Simulation summary

the reaction CCHCHCHCC* + O* → CCCHCHCC* + OH* on Mo(111)
functional: harmonic transition-state theory on RPBE//rev-vdW-DF2
common logarithm of the rate constant of the forward reaction in s⁻¹ per site, at 200 °C and unit coverages: 0.3
common logarithm of the rate constant of the forward reaction in s⁻¹ per site, at 300 °C and unit coverages: 2.6
common logarithm of the rate constant of the forward reaction in s⁻¹ per site, at 400 °C and unit coverages: 4.2
log10 of the reverse reaction rate per site in s⁻¹ at unit coverages and 300 °C: 1.5

the reaction CH2CH(CH2)O* → CH2CH(CH)O* + H* on Rh(211)
functional: harmonic transition-state theory on r2SCAN+rVV10//rev-vdW-DF2
remark: the same calculation in rev-vdW-DF2 missed its lab check on barriers; the slab's lower magnetic state isn't used
log10 of the forward rate coefficient in s⁻¹ at 200 °C: 11.9
log10 of the forward rate coefficient in s⁻¹ at 300 °C: 12.1
log10 of the forward rate coefficient in s⁻¹ at 400 °C: 12.2
log10 of the reverse reaction rate per site in s⁻¹ at unit coverages and 300 °C: 6.3